DFT results

DFT-r2SCAN predicts that RbGaH3 [Imm2] has a Ga–H nearest-neighbor distance of 1.61 angstrom and a Rb–H nearest-neighbor distance of 2.80 angstrom.
r²SCAN+rVV10 gives Rb2VSe5 [C2] a V–Se nearest-neighbor distance of 2.25 angstrom, a nearest-neighbour Se–Se distance of 2.43 angstrom and a Rb–Se nearest-neighbor distance of 3.39 angstrom.
DFT-r2SCAN gives Tb3CuSiSe7 [P63] a Si–Se nearest-neighbor distance of 2.25 angstrom, a Cu–Se nearest-neighbor distance of 2.35 angstrom and a Tb–Se nearest-neighbor distance of 2.87 angstrom.
DFT-r2SCAN predicts that Ti3Ru [Immm] has a Ti–Ru nearest-neighbor distance of 2.57 angstrom.
r²SCAN+rVV10 predicts that TaNiSe3 [P21/m] has a Ni–Se nearest-neighbor distance of 2.29 angstrom and a Ta–Se nearest-neighbor distance of 2.46 angstrom.
DFT-r2SCAN predicts that CaNbO3 [R3c] has a Nb–O nearest-neighbor distance of 2.02 angstrom and a Ca–O nearest-neighbor distance of 2.37 angstrom.
DFT-r2SCAN predicts that Ba5AgAu4 [P4/mmm] has a Ba–Au nearest-neighbor distance of 3.43 angstrom and a Ba–Ag nearest-neighbor distance of 3.52 angstrom.
r²SCAN+rVV10 predicts that ordered SnTa0.5Nb0.5Te2 [P-6m2] has a Nb–Te nearest-neighbor distance of 2.77 angstrom, a Ta–Te nearest-neighbor distance of 2.77 angstrom and a Sn–Te nearest-neighbor distance of 3.10 angstrom.